Simulation summary

Crystal & Space group & Case & Method & Calculated widest gap near the Fermi level [eV] & Calculated gap between filled and empty levels [eV] & Net spin moment of the cell [μB] & Largest spin moment on one atom [μB] \\
\hline
ScAlO3 (scandium orthoaluminate) & #155 & substitutional titanium on the scandium site, 1/8 substitution & HSE06 & 3.065 & 2.819 & 1 & 0.814 \\